DFT results

* tantalum tungsten niobium phosphide TaWNb₂P₄ [Fmm2]: PET-OMat-S (machine-learned potential) compression modulus 195 GPa
* chalcopyrite copper gallium sulfide, (001)-plane biaxial strain: -0.75%: r²SCAN0 theoretical minimum vertical band gap 3.137 eV [experiment: unstrained CuGaS2 (chalcopyrite, I-42d): band gap = 2.43 eV (300 K)]
* francium lithium bromide Fr₂Li₃Br₅ [C2/m]: DFT (r2SCAN) average high-frequency dielectric constant 2.800, mean long-wavelength refractive index 1.673
* AgAlO₂ (silver aluminate) [Pna2₁], +1.5% uniaxial strain parallel to [001]: DFT (PBEsol) energy relative to the unstrained structure 1.111 meV per atom, tension-positive uniaxial stress 1.938 GPa